DFT results

Within RPBE//rev-vdW-DF2, cleavage of hydrogen from surface-bound CH2NH, with CH2N and H both staying adsorbed, on NbSi2(10-12) terminated by silicon (remark: not checked against measurements; the surface itself rearranges) is found to have a Δ_rE for separately adsorbed species of -0.22 eV.

Within r²SCAN, interstitial H in amorphous In-Ga oxide (In:Ga = 1:5) (180-atom sample no. 4) (remark: a learned potential made the glass; not checked against measurements) is found to have an average energy across every O site relative to the most stable form found, +1 charge state of 0.87 eV and a site-to-site energy standard deviation over all O sites, charge +1 of 0.41 eV.

Substitutional In next to a Si self-interstitial (In(Si)–Si(i)) in elemental silicon (charge 0, spin 1/2, about Cs symmetry, nucleus: Si with 3 Si at 2.34 to 2.35 Å and 1 In at 2.59 Å, 2.94 Å from the atom with the most spin) was studied in DD-PBE0 on HSE06 geometries (remark: probably depends on the cell's size), where its net unpaired spin inside the atomic Voronoi polyhedron equals 0.032 electrons.

Within PBEsol on r²SCAN+rVV10 geometries, a slab model of the monoclinic HfO2 (-111) surface (P21/c, free-standing, 6 cation layers) (Gd-doped in the top cation layer, 2 Gd on Hf sites and 1 oxygen vacancy per 44 Å², unpassivated) (remark: the same calculation in r2SCAN+rVV10 missed its lab check) is found to have a segregation energy E_seg relative to the centre of the film (negative if favourable) of -1.181 eV per Gd.

Cd_B defect in a freestanding h-BN monolayer was studied in HSE06 (remark: the electrons may not be bound; such values missed their lab check), where its trap level E_t − E_v (-1/-2) equals 6.62 eV and its position of the -1/-2 defect transition level relative to E_vac equals 0.06 eV.

Within r²SCAN with HSE06 band edges, Pd in an interstitial position (Pd(i)) in gallium mononitride (remark: a lower state may be missing; a further charge may be stable) is found to have a minimum stable charge q_min of 0.00 e.

TiCl4 adsorbed on GaAs(110), with one OH on each top Ga and one H on each top As (coverage 0.74 per nm², reacted: split into TiOCl3 (with O from the surface, unbound) and Cl (on Ga), 1 Ti-Cl bond opened) was studied in ωB97M-V//r²SCAN+rVV10 (remark: not checked against measurements; the surface is metastable, as it has a lower form; other products may be lower), where its reactive chemisorption energy, gas-phase reference (negative = exothermic) equals -1.93 eV.

gaseous TaCl (name: tantalum monochloride) was studied in ωB97M-V//ωB97X-D3(BJ) (remark: not checked against measurements; includes a large, rough spin-orbit shift; a ground state's spin is unsure), where its vertical IE equals 7.68 eV and its adiabatic ionization energy (AIE) equals 7.61 eV.